Relaxed structures from a DFT study of these cases:
- an O vacancy with added N near the interface of amorphous ZrO2 on amorphous Al2O3
- an O vacancy near the interface of amorphous ZrO2 on amorphous Al2O3

They can include metastable forms and reference structures, such as a clean host or a free molecule. Learned potentials proposed many of the starting structures, and made any amorphous part.

A periodic cell (Al52NO157Zr40, charge -1), relaxed in r2SCAN:
250
Lattice="11 0 0 0 11 0 0 0 23.5601" pbc="T T T"
O 0.708 4.506 0.128
Al 3.284 7.131 0.063
Zr 0.026 6.555 0.155
Zr 4.628 2.259 0.422
Zr 1.115 9.46 0.376
O 9.609 3.092 0.507
O 3.728 5.403 0.53
O 7.095 7.242 0.517
O 2.31 0.148 0.56
Zr 8.127 1.787 0.817
Zr 4.484 9.981 1.022
O 10.102 8.282 1.05
Zr 8.042 8.911 1.07
O 1.682 7.543 1.237
O 4.385 7.766 1.392
O 8.606 10.934 1.404
O 7.438 4.967 1.6
O 0.851 1.939 1.656
O 6.312 9.816 1.75
Zr 5.348 5.787 1.873
O 4.34 1.074 1.982
O 5.001 3.669 1.995
O 10.23 5.86 2.105
Zr 0 3.807 2.16
O 0.778 9.785 2.389
O 6.951 1.611 2.564
O 3.34 9.869 2.682
Zr 2.086 0.593 2.76
O 1.615 4.319 3.064
Zr 10.643 8.026 3.065
O 8.493 8.937 3.118
Zr 2.971 7.925 3.221
Zr 8.266 5.323 3.424
O 3.935 6.136 3.357
O 6.639 6.696 3.366
Zr 7.404 10.784 3.455
Zr 5.18 2.388 3.592
O 9.486 3.585 3.571
O 1.264 7.033 3.873
O 3.294 1.596 4.105
O 9.066 0.712 4.207
O 6.931 3.907 4.225
O 9.38 6.94 4.39
O 0.978 0.732 4.456
O 6.054 9.561 4.457
Zr 2.644 5.017 4.615
O 4.391 3.916 4.692
Zr 7.447 7.944 4.878
Zr 8.353 2.487 5.036
O 10.911 8.941 4.96
O 6.492 1.411 5.105
O 3.423 8.412 5.11
Zr 10.411 10.813 5.531
O 1.804 3.402 5.624
O 7.503 5.966 5.698
O 8.482 9.631 5.66
Zr 2.336 1.41 5.974
Zr 5.786 4.771 6.002
Zr 10.855 7.142 6.097
O 1.565 5.931 6.165
Zr 4.753 9.444 6.152
O 4.148 0.419 6.266
O 10.044 1.958 6.278
O 10.16 5.156 6.282
O 4.128 5.928 6.441
O 7.706 3.439 6.722
O 6.484 8.3 6.658
O 1.297 10.855 6.763
O 4.853 3.261 7.195
Zr 0.717 4.109 7.2
Zr 5.744 1.415 7.449
O 1.07 8.09 7.463
O 7.783 0.802 7.624
Zr 8.476 5.232 7.553
O 9.358 7.309 7.637
Zr 7.801 9.687 7.589
O 9.928 10.456 7.586
Zr 2.836 6.905 7.728
O 1.586 2.32 7.896
O 3.73 8.756 7.949
O 5.817 10.361 7.906
O 6.412 5.297 7.981
Zr 9.545 1.614 8.259
O 9.998 3.729 8.427
O 1.521 5.41 8.53
Zr 0.763 9.882 8.466
O 3.986 0.998 8.857
Zr 5.087 4.213 9.06
O 6.181 2.405 9.221
O 4.08 6.045 9.423
O 0.018 0.758 9.514
O 8.383 9.272 9.492
O 8.608 5.588 9.581
Zr 4.325 10.03 9.559
Zr 2.282 1.789 9.776
O 3.212 3.646 9.788
O 2.203 10.427 9.839
Zr 9.486 7.457 9.936
O 0.028 8.775 10.047
O 8.927 2.173 10.127
O 5.797 8.558 10.072
O 2.176 7.418 10.17
Zr 2.104 5.386 10.499
O 0.815 3.729 10.646
Zr 9.616 4.048 10.634
O 5.859 10.964 10.682
Zr 5.687 1.895 11.142
O 5.631 4.028 11.083
O 10.681 6.077 11.098
Zr 4.633 7.23 11.108
Zr 7.279 9.59 11.204
O 3.759 1.601 11.446
O 3.695 9.088 11.449
Zr 10.214 0.826 11.462
Zr 1.599 8.925 11.541
O 8.58 7.915 11.645
O 1.334 1.446 11.744
O 8.247 0.333 11.934
O 8.28 4.444 12.16
O 3.206 5.965 12.179
N 6.199 6.659 12.174
O 10.203 2.698 12.276
Al 6.552 4.901 12.269
O 0.001 10.114 12.304
Al 0.907 3.17 12.361
Al 2.782 1.224 12.902
Al 10.794 6.289 12.878
O 6.524 2.093 12.969
O 1.147 7.471 13.032
Al 7.597 7.379 13.133
O 0.693 4.779 13.214
O 7.058 9.157 13.21
O 2.152 10.492 13.416
Al 8.15 1.325 13.533
O 2.25 2.902 13.541
O 9.143 6.316 13.708
O 4.295 0.646 13.82
Al 2.767 6.615 13.8
O 9.841 0.723 13.884
O 6.642 4.608 14.047
Al 8.425 4.551 14.128
Al 0.362 10.675 14.062
O 3.568 8.203 14.172
Al 5.664 1.528 14.426
Al 3.613 10.026 14.432
O 8.682 2.822 14.468
O 4.397 5.861 14.667
O 7.07 0.475 14.772
Al 1.549 4.089 14.83
O 6.803 7.348 14.946
Al 6.894 9.7 14.878
O 0.88 1.202 15.085
Al 10.251 2.121 15.096
O 1.966 5.835 15.242
Al 4.941 7.53 15.172
Al 5.424 4.614 15.299
O 10.854 9.642 15.405
O 10.862 3.827 15.5
O 5.212 9.509 15.458
O 5.24 2.812 15.581
O 8.265 9.18 15.867
O 8.449 5.208 15.974
O 3.098 10.814 15.955
Al 8.228 7.31 16.099
Al 2.214 1.344 16.22
O 2.416 3.199 16.166
O 10.002 7.077 16.398
O 9.675 1.229 16.521
Al 9.358 10.429 16.548
Al 10.263 5.183 16.604
Al 0.077 8.452 16.686
O 4.332 7.354 16.845
Al 2.29 6.251 16.98
O 5.864 4.888 17.062
Al 4.373 10.303 17.17
Al 5.519 2.409 17.346
O 1.646 7.915 17.337
O 5.316 0.735 17.493
O 7.264 2.852 17.548
Al 7.652 4.664 17.503
O 0.741 5.495 17.533
O 7.371 7.152 17.682
Al 8.533 1.664 17.756
O 10.373 9.693 17.822
O 8.048 10.985 17.819
O 2.485 1.548 17.933
Al 2.533 3.391 17.958
Al 5.625 7.619 17.99
O 9.598 4.374 18.115
O 3.201 5.175 18.078
O 5.558 9.341 18.197
O 2.99 10.07 18.383
O 4.409 3.162 18.595
Al 4.911 4.979 18.633
Al 2.148 8.656 18.868
Al 6.902 10.241 18.889
O 1.162 3.538 19.137
Al 0.152 5.044 19.207
O 7.617 5.114 19.249
O 9.142 2.061 19.333
Al 2.685 0.502 19.436
O 5.317 6.585 19.357
Al 10.696 10.37 19.428
Al 8.013 6.958 19.453
O 0.857 0.627 19.736
O 9.742 6.857 19.655
O 7.672 8.848 19.698
Al 8.814 3.842 19.776
O 0.699 8.984 19.845
O 1.132 6.237 20.15
O 3.062 7.913 20.151
O 6.697 0.422 20.273
Al 0.987 2.298 20.387
O 2.74 1.991 20.474
O 5.342 4.435 20.452
Al 3.97 3.207 20.567
Al 0.017 7.547 20.595
O 9.451 10.784 20.578
Al 8.257 1.278 20.715
O 10.252 4.25 20.74
O 3.748 10.63 20.747
Al 2.698 6.304 20.988
O 7.829 3.045 21.053
Al 5.715 6.082 21.176
O 7.264 6.955 21.172
O 2.975 4.52 21.329
Al 5.268 0.289 21.438
Al 7.243 8.693 21.402
Al 3.961 8.876 21.375
O 5.06 2.221 21.582
O 5.658 9.362 21.703
Al 6.367 3.465 21.841
O 4.319 6.949 21.931
O 0.424 2.402 22.089
O 0.05 8.064 22.298
Al 9.505 10.624 22.331
O 8.438 1.006 22.486
Al 10.326 3.851 22.546
O 6.367 5.072 22.599
O 1.94 6.346 22.635
O 8.39 9.284 22.599
O 9.393 5.498 22.943
O 3.101 8.925 23.023
Al 2.472 4.543 23.099
O 0.042 10.955 23.077
O 5.096 0.36 23.217
O 2.743 2.772 23.424
Al 1.252 1.529 23.485
O 6.573 2.706 23.497
Al 7.732 5.696 23.534

A periodic cell (Al52NO157Zr40, net moment 1 μB), relaxed in r2SCAN:
250
Lattice="11 0 0 0 11 0 0 0 23.5601" pbc="T T T"
O 0.702 4.493 0.135
Al 3.304 7.115 0.069
Zr 0.03 6.544 0.171
Zr 4.622 2.242 0.434
Zr 1.106 9.446 0.363
O 9.594 3.087 0.5
O 3.748 5.388 0.542
O 2.298 0.135 0.563
O 7.067 7.207 0.554
Zr 8.114 1.783 0.804
O 10.075 8.278 1.038
Zr 8.016 8.89 1.021
Zr 4.468 9.973 1.037
O 1.658 7.542 1.273
O 4.371 7.758 1.42
O 8.58 10.928 1.412
O 7.434 4.957 1.611
O 0.83 1.932 1.651
O 6.303 9.795 1.737
Zr 5.356 5.791 1.894
O 4.338 1.054 1.996
O 4.994 3.662 2.033
O 10.209 5.856 2.118
Zr 10.986 3.796 2.16
O 0.742 9.803 2.378
O 6.948 1.611 2.599
O 3.315 9.86 2.71
Zr 2.059 0.588 2.753
O 1.61 4.321 3.059
Zr 10.617 8.069 3.054
O 8.483 8.929 3.1
Zr 2.956 7.927 3.261
Zr 8.289 5.349 3.412
O 3.924 6.138 3.377
O 6.637 6.7 3.401
Zr 7.437 10.767 3.414
Zr 5.169 2.379 3.614
O 9.484 3.6 3.582
O 1.228 7.077 3.92
O 3.261 1.615 4.093
O 9.04 0.76 4.217
O 6.948 3.96 4.259
O 0.945 0.766 4.445
O 9.373 6.97 4.408
O 6.039 9.611 4.447
Zr 2.659 4.984 4.599
O 4.398 3.894 4.754
Zr 7.435 7.961 4.899
O 10.881 8.986 4.963
Zr 8.333 2.526 5.056
O 6.452 1.518 5.221
O 3.415 8.42 5.179
Zr 10.386 10.859 5.533
O 1.769 3.421 5.644
O 8.456 9.69 5.654
O 7.507 6.022 5.769
Zr 2.307 1.444 5.957
Zr 5.816 4.792 6.037
Zr 10.899 7.166 6.061
Zr 4.759 9.542 6.133
O 1.6 5.943 6.15
O 4.126 0.512 6.294
O 10.001 1.991 6.314
O 10.178 5.19 6.299
O 4.174 5.99 6.383
O 6.469 8.389 6.671
O 7.679 3.483 6.774
O 1.274 10.897 6.752
Zr 0.731 4.172 7.229
O 4.84 3.394 7.317
O 1.087 8.133 7.448
Zr 5.747 1.559 7.494
Zr 8.487 5.258 7.598
Zr 2.91 6.973 7.595
Zr 7.782 9.796 7.584
O 9.902 10.518 7.584
O 9.393 7.296 7.691
O 7.763 0.899 7.755
O 1.558 2.365 7.934
O 5.793 10.466 7.889
O 6.422 5.383 8.037
O 3.733 8.825 7.971
Zr 9.538 1.715 8.313
Zr 0.727 9.941 8.448
O 10.034 3.796 8.451
O 1.543 5.541 8.545
O 4.026 1.157 8.872
Zr 5.125 4.352 9.18
O 6.211 2.587 9.329
O 4.028 6.195 9.393
O 8.382 9.321 9.46
Zr 4.312 10.205 9.506
O 10.941 0.794 9.559
O 8.586 5.571 9.656
O 2.19 10.567 9.743
Zr 2.268 1.863 9.797
O 3.202 3.74 9.831
Zr 9.491 7.482 9.865
O 0.064 8.789 10.043
O 5.736 8.601 10.101
O 8.95 2.329 10.24
Zr 2.046 5.407 10.488
O 2.249 7.447 10.536
O 5.884 0.063 10.627
O 0.798 3.732 10.667
Zr 9.667 4.167 10.756
O 10.741 6.149 11.014
Zr 4.38 7.486 11.032
Zr 5.669 1.995 11.206
Zr 7.269 9.662 11.161
O 5.476 4.135 11.33
O 3.635 9.331 11.416
Zr 10.187 0.922 11.513
O 3.747 1.614 11.47
O 8.376 7.814 11.491
Zr 1.503 9.043 11.62
O 1.335 1.471 11.768
O 8.247 0.348 11.936
O 3.395 5.809 12.24
N 5.985 6.759 12.322
O 10.906 10.155 12.304
O 10.269 2.731 12.43
Al 0.956 3.231 12.409
O 9.077 4.943 12.642
Al 5.239 5.144 12.809
Al 2.753 1.21 12.918
Al 10.477 6.276 12.871
O 6.477 1.938 13.037
O 0.944 7.519 13.007
Al 7.561 7.457 13.082
O 7.013 9.203 13.145
O 0.886 4.967 13.16
O 2.081 10.405 13.404
Al 8.072 1.134 13.622
O 2.302 2.934 13.553
Al 2.351 6.548 13.632
O 4.199 0.583 13.846
O 9.785 0.636 13.938
O 6.55 4.425 13.966
O 9.084 7.045 13.952
O 3.452 8.024 14.032
Al 8.297 4.33 14.141
Al 0.304 10.621 14.088
Al 3.537 9.928 14.417
Al 5.609 1.372 14.476
O 8.582 2.654 14.519
O 4.55 5.589 14.51
O 6.98 0.305 14.843
Al 1.616 4.063 14.872
O 6.66 7.411 14.888
Al 6.808 9.5 14.894
O 0.901 1.176 15.011
Al 10.242 2.069 15.058
Al 4.811 7.377 15.057
O 2.085 5.789 15.254
O 10.88 3.799 15.393
Al 5.508 4.394 15.404
O 5.061 9.394 15.372
O 10.868 9.592 15.441
O 5.257 2.623 15.698
O 8.472 5.142 15.813
Al 8.394 7.232 15.765
O 8.254 9.112 15.854
O 3.056 10.746 15.962
Al 2.186 1.287 16.223
O 2.423 3.135 16.185
O 10.085 6.983 16.412
O 9.75 1.193 16.534
Al 10.328 5.141 16.561
Al 9.331 10.374 16.557
O 4.266 7.12 16.73
Al 0.089 8.395 16.721
Al 2.399 6.217 17
O 5.879 4.852 17.076
Al 4.32 10.196 17.162
O 1.668 7.858 17.367
Al 5.593 2.246 17.468
Al 7.695 4.818 17.495
O 0.82 5.398 17.499
O 7.459 6.923 17.522
O 7.294 2.846 17.575
O 5.385 0.544 17.679
Al 8.588 1.667 17.739
Al 5.679 7.425 17.806
O 10.35 9.632 17.835
O 8.044 10.997 17.78
O 2.513 1.485 17.931
Al 2.542 3.331 17.98
O 5.557 9.149 17.983
O 9.577 4.412 18.057
O 3.233 5.082 18.133
O 2.993 10.009 18.404
O 4.459 3.064 18.625
Al 4.947 4.885 18.671
Al 6.753 10.273 18.721
Al 2.138 8.606 18.9
O 1.137 3.474 19.124
Al 0.171 5.005 19.182
O 9.182 2.043 19.332
O 7.615 5.099 19.284
O 5.361 6.538 19.279
Al 8.006 6.97 19.394
Al 10.68 10.325 19.426
Al 2.68 0.455 19.45
O 9.729 6.888 19.64
O 7.58 8.851 19.553
O 0.849 0.581 19.73
Al 8.789 3.815 19.763
O 0.699 8.956 19.867
O 6.67 0.38 20.24
O 1.122 6.203 20.154
O 3.067 7.866 20.165
Al 0.96 2.249 20.383
O 2.72 1.958 20.475
O 5.307 4.421 20.47
Al 3.947 3.174 20.601
Al 0.005 7.517 20.604
O 9.43 10.746 20.568
Al 8.234 1.235 20.678
O 10.23 4.24 20.72
O 3.736 10.598 20.755
O 7.789 2.991 21.01
Al 2.694 6.267 21
Al 5.749 6.087 21.142
O 7.268 7.001 21.129
Al 7.24 8.745 21.286
Al 5.263 0.26 21.44
O 2.948 4.486 21.352
Al 3.968 8.84 21.381
O 5.048 2.2 21.604
O 5.654 9.357 21.697
Al 6.361 3.45 21.834
O 4.338 6.923 21.928
O 0.411 2.389 22.087
O 0.062 8.043 22.309
Al 9.492 10.614 22.32
O 8.42 0.995 22.474
Al 10.322 3.847 22.531
O 6.419 5.069 22.552
O 8.363 9.274 22.561
O 1.952 6.334 22.657
O 9.4 5.495 22.947
O 3.106 8.903 23.035
Al 2.471 4.528 23.121
O 0.028 10.941 23.073
O 5.085 0.344 23.227
O 2.737 2.755 23.445
Al 1.24 1.518 23.482
O 6.559 2.715 23.509
Al 7.738 5.68 23.539

A periodic cell (Al52NO157Zr40, net moment 1 μB), relaxed in r2SCAN:
250
Lattice="11 0 0 0 11 0 0 0 23.5601" pbc="T T T"
O 0.705 4.503 0.131
Al 3.282 7.127 0.07
Zr 0.022 6.551 0.154
Zr 4.623 2.25 0.417
Zr 1.112 9.456 0.375
O 9.608 3.086 0.509
O 3.725 5.4 0.538
O 7.084 7.238 0.518
O 2.31 0.141 0.569
Zr 8.126 1.782 0.82
O 10.098 8.278 1.049
Zr 4.481 9.976 1.031
Zr 8.039 8.903 1.068
O 1.671 7.539 1.256
O 4.379 7.764 1.402
O 8.597 10.928 1.419
O 7.439 4.966 1.593
O 0.849 1.931 1.659
O 6.31 9.808 1.758
Zr 5.349 5.782 1.868
O 4.341 1.067 1.985
O 5.001 3.662 1.994
O 10.222 5.855 2.109
Zr 0.002 3.797 2.153
O 0.775 9.785 2.393
O 6.96 1.607 2.585
O 3.343 9.862 2.703
Zr 2.087 0.586 2.761
O 1.62 4.309 3.06
Zr 10.645 8.028 3.058
O 8.497 8.927 3.119
Zr 2.969 7.919 3.232
Zr 8.282 5.324 3.402
O 3.936 6.133 3.359
O 6.645 6.686 3.373
Zr 7.414 10.771 3.447
Zr 5.182 2.379 3.584
O 9.492 3.581 3.568
O 1.257 7.032 3.896
O 3.297 1.589 4.111
O 9.068 0.709 4.21
O 6.942 3.908 4.221
O 9.388 6.94 4.395
O 0.983 0.73 4.465
O 6.056 9.553 4.46
Zr 2.652 4.998 4.6
O 4.4 3.908 4.686
Zr 7.456 7.933 4.877
Zr 8.359 2.486 5.025
O 10.915 8.944 4.963
O 6.485 1.423 5.135
O 3.423 8.382 5.143
Zr 10.415 10.814 5.527
O 1.809 3.395 5.635
O 7.515 5.965 5.709
O 8.484 9.631 5.66
Zr 2.343 1.405 5.972
Zr 5.808 4.755 5.982
Zr 10.881 7.142 6.078
Zr 4.767 9.434 6.142
O 1.58 5.917 6.163
O 4.157 0.404 6.268
O 10.048 1.959 6.278
O 10.173 5.164 6.29
O 4.145 5.914 6.424
O 7.709 3.437 6.72
O 6.496 8.297 6.665
O 1.307 10.853 6.775
O 4.855 3.251 7.181
Zr 0.727 4.116 7.204
Zr 5.765 1.412 7.405
Zr 8.479 5.229 7.545
O 1.087 8.083 7.461
O 7.794 0.793 7.62
Zr 7.816 9.68 7.587
O 9.934 10.451 7.583
Zr 2.866 6.895 7.675
O 9.365 7.321 7.658
O 1.576 2.324 7.908
O 5.826 10.357 7.918
O 6.412 5.29 7.977
O 3.753 8.739 7.969
Zr 9.552 1.612 8.252
O 10.006 3.73 8.426
O 1.521 5.447 8.543
Zr 0.755 9.873 8.458
O 3.982 1.008 8.848
Zr 5.091 4.198 9.033
O 6.18 2.393 9.203
O 4.067 6.051 9.39
O 0.006 0.748 9.523
O 8.408 9.295 9.511
Zr 4.317 10.073 9.521
O 8.604 5.58 9.576
Zr 2.261 1.781 9.775
O 3.212 3.65 9.791
O 2.2 10.444 9.815
Zr 9.485 7.445 9.906
O 8.928 2.178 10.125
O 5.811 8.489 10.147
O 0.059 8.733 10.061
O 2.272 7.422 10.288
Zr 2.106 5.345 10.494
O 0.82 3.707 10.635
Zr 9.626 4.05 10.618
O 5.855 10.94 10.671
Zr 4.451 7.301 11.028
Zr 5.686 1.877 11.118
O 5.651 4.021 11.051
O 10.688 6.075 11.086
Zr 7.295 9.601 11.21
O 3.755 1.591 11.435
O 3.682 9.157 11.437
Zr 10.192 0.845 11.465
O 8.451 7.815 11.59
Zr 1.573 8.97 11.577
O 1.321 1.436 11.747
O 8.217 0.365 11.934
O 8.301 4.462 12.156
O 3.267 5.926 12.19
N 6.167 6.629 12.234
O 10.2 2.716 12.273
Al 6.577 4.818 12.263
O 10.954 10.112 12.313
Al 0.908 3.164 12.363
Al 2.777 1.225 12.896
Al 10.818 6.286 12.866
O 6.497 2.135 12.959
O 1.169 7.47 13.025
O 0.723 4.784 13.193
Al 7.627 7.383 13.185
O 7.109 9.156 13.221
O 2.133 10.485 13.4
Al 8.133 1.358 13.531
O 2.252 2.895 13.537
O 9.169 6.332 13.703
O 4.279 0.651 13.823
Al 2.796 6.606 13.798
O 9.827 0.747 13.874
O 6.658 4.646 14.039
Al 8.446 4.576 14.145
O 3.58 8.211 14.142
Al 0.338 10.689 14.068
Al 5.641 1.554 14.422
Al 3.602 10.028 14.426
O 8.673 2.843 14.467
O 4.436 5.903 14.637
O 7.054 0.504 14.753
Al 1.558 4.083 14.831
O 6.817 7.338 14.94
Al 6.899 9.736 14.876
O 0.869 1.206 15.083
Al 10.241 2.133 15.097
O 1.997 5.825 15.239
Al 4.947 7.569 15.183
Al 5.441 4.648 15.3
O 5.217 9.511 15.436
O 10.837 9.65 15.405
O 10.856 3.846 15.478
O 5.235 2.856 15.556
O 8.252 9.197 15.875
O 8.449 5.219 15.973
O 3.07 10.787 15.95
Al 8.225 7.333 16.123
Al 2.203 1.332 16.226
O 2.408 3.187 16.166
O 9.997 7.091 16.402
O 9.659 1.238 16.517
Al 10.257 5.191 16.606
Al 9.354 10.438 16.559
Al 0.077 8.463 16.69
O 4.344 7.378 16.846
Al 2.276 6.249 16.984
O 5.869 4.905 17.062
Al 4.363 10.311 17.169
Al 5.509 2.431 17.321
O 1.646 7.919 17.334
O 5.291 0.76 17.398
O 7.255 2.858 17.535
Al 7.657 4.663 17.506
O 0.733 5.499 17.53
O 7.368 7.165 17.694
Al 8.519 1.669 17.757
O 10.373 9.702 17.826
O 8.043 10.988 17.827
O 2.479 1.541 17.936
Al 2.534 3.385 17.96
Al 5.625 7.638 18.007
O 9.589 4.372 18.107
O 3.202 5.179 18.068
O 5.566 9.367 18.198
O 2.994 10.071 18.389
O 4.407 3.166 18.586
Al 4.91 4.986 18.634
Al 2.149 8.656 18.871
Al 6.925 10.226 18.911
O 1.161 3.542 19.133
Al 0.148 5.048 19.21
O 9.128 2.065 19.334
O 7.614 5.112 19.251
Al 2.68 0.502 19.445
O 5.315 6.591 19.364
Al 10.697 10.374 19.434
Al 8.014 6.948 19.465
O 0.854 0.631 19.744
O 9.746 6.843 19.655
O 7.678 8.833 19.715
Al 8.811 3.841 19.781
O 0.696 8.983 19.843
O 1.135 6.237 20.151
O 3.061 7.914 20.155
O 6.694 0.423 20.273
Al 0.986 2.306 20.388
O 5.34 4.434 20.449
O 2.74 1.996 20.471
Al 3.97 3.21 20.571
Al 0.017 7.546 20.595
O 9.445 10.785 20.577
Al 8.254 1.28 20.721
O 10.254 4.245 20.738
O 3.742 10.63 20.757
Al 2.696 6.305 20.996
O 7.833 3.048 21.068
Al 5.707 6.078 21.182
O 7.264 6.94 21.186
O 2.975 4.521 21.335
Al 5.266 0.284 21.442
Al 7.239 8.678 21.418
Al 3.956 8.876 21.381
O 5.057 2.22 21.589
O 5.656 9.358 21.702
Al 6.366 3.461 21.849
O 4.314 6.949 21.939
O 0.422 2.4 22.091
O 0.05 8.063 22.299
Al 9.505 10.619 22.329
O 8.436 0.999 22.493
Al 10.322 3.846 22.545
O 6.351 5.066 22.608
O 1.936 6.345 22.644
O 8.39 9.279 22.604
O 9.391 5.495 22.941
O 3.096 8.921 23.033
Al 2.47 4.54 23.104
O 0.041 10.952 23.079
O 5.093 0.351 23.221
O 2.739 2.768 23.428
Al 1.25 1.523 23.485
O 6.57 2.698 23.505
Al 7.727 5.696 23.523
